HSE06 gives NiIr2Cu3 (Pmmm) a formation energy from the elements of 0.2 eV atom⁻¹.
r2SCAN+D3(BJ) gives Bi2La2SSc4 (Cm, no. 8) a formation energy from the elements of -0.9 eV atom⁻¹.
MACE-MPA-0+D3(BJ) (machine-learned potential) predicts that Cd3MnS3Se (Amm2) has a formation energy from the elements of -0.6 eV atom⁻¹.
r2SCAN gives AgMg4PdPt2 (R-3m, no. 166) a formation energy from the elements of -0.7 eV atom⁻¹.
HSE06 predicts that WVTe4 (Cmm2) (remark: doubtful: it includes the strain energy of another functional's geometry) has a formation energy from the elements of -0.2 eV atom⁻¹.
r2SCAN-L gives Pt2Ni3Sn4 (P3m1) a formation energy from the elements of -0.3 eV atom⁻¹.
rVV10 predicts that S8Ta2TiW (P2/m, no. 10) has a formation energy from the elements of -1.1 eV atom⁻¹.
PBEsol gives Nb2Si3C5 (I-4m2) a formation energy from the elements of 0.0 eV atom⁻¹.
MS1 gives AlNbRh2 (Fm-3m, no. 225) a formation energy from the elements of -0.7 eV atom⁻¹.
MS-B86bl predicts that AgCuIn2Bi4 (P3m1) (remark: doubtful: it includes the strain energy of another functional's geometry) has a formation energy from the elements of 0.1 eV atom⁻¹.
r2SCAN predicts that OSc2 (I41/amd, no. 141) has a formation energy from the elements of -2.2 eV atom⁻¹.
BLYP gives Ni3Pt2Ru (P3m1, no. 156) (remark: doubtful: it includes the strain energy of another functional's geometry) a formation energy from the elements of 0.2 eV atom⁻¹.
BEEF-vdW gives GeSnS2Te2 (P-3m1) a formation energy from the elements of 0.0 eV atom⁻¹.
RPA@r2SCAN predicts that FHOZn (Pmn21, no. 31) has a formation energy from the elements of -1.8 eV atom⁻¹.
HSE06 predicts that AsKMgO4 (I-4, no. 82) has a formation energy from the elements of -2.0 eV atom⁻¹.
r2SCAN gives Co5Zr (F-43m, no. 216) a formation energy from the elements of -0.1 eV atom⁻¹.
r2SCAN predicts that Sc3Tl (Pm-3m, no. 221) has a formation energy from the elements of -0.3 eV atom⁻¹.
HSE06 gives GeS2Sc4Si (P2/m, no. 10) (remark: doubtful: it includes the strain energy of another functional's geometry) a formation energy from the elements of -1.4 eV atom⁻¹.
r2SCAN+rVV10 predicts that CCuNO (Cmcm, no. 63) has a formation energy from the elements of 0.3 eV atom⁻¹.
PBEsol gives Rh3Sn4 (R-3m, no. 166) a formation energy from the elements of -0.4 eV atom⁻¹.
rev-vdW-DF2 predicts that S7Sb4Si (P-3m1, no. 164) has a formation energy from the elements of -0.3 eV atom⁻¹.
SevenNet-l3i5 (machine-learned potential) gives C2Cr3Mo2 (C2/m, no. 12) a formation energy from the elements of -0.1 eV atom⁻¹.
HSE06 gives Ag2Ga2STe3 (Pm, no. 6) (P1 chemical order, 50% hetero-pairs) (remark: doubtful: it includes the strain energy of another functional's geometry) a formation energy from the elements of -0.3 eV atom⁻¹.
PBEsol gives CoMgMnPt (P-43m, no. 215) a formation energy from the elements of -0.2 eV atom⁻¹.
LDA predicts that C2HgN2Se2 (P21/c) (remark: doubtful: it includes the strain energy of another functional's geometry) has a formation energy from the elements of 0.4 eV atom⁻¹.
HSE06 predicts that Au2NbZn (Fm-3m, no. 225) (remark: doubtful: it includes the strain energy of another functional's geometry) has a formation energy from the elements of -0.1 eV atom⁻¹.
rev-vdW-DF2 gives SiSe2 (P21/c) a formation energy from the elements of -0.4 eV atom⁻¹. Measurements on SiSe2 (phase not stated) find a formation enthalpy of -177.6 kJ/mol (single crystal, 298.15 K, fluorine combustion calorimetry).
HSE06 predicts that Al2Mg3O6 (R3m, no. 160) (remark: doubtful: it includes the strain energy of another functional's geometry) has a formation energy from the elements of -2.9 eV atom⁻¹.
PBEsol predicts that Hf2N3Sc (P-3m1, no. 164) has a formation energy from the elements of -2.0 eV atom⁻¹.
PBEsol gives MnNi6Sn (P4/mmm, no. 123) a formation energy from the elements of -0.1 eV atom⁻¹.
PBEsol predicts that H4PdSr2 (I4/mmm, no. 139) has a formation energy from the elements of -0.6 eV atom⁻¹.
vdW-DF3-opt1 predicts that Pt5V3 (P4/mmm, no. 123) has a formation energy from the elements of -0.6 eV atom⁻¹.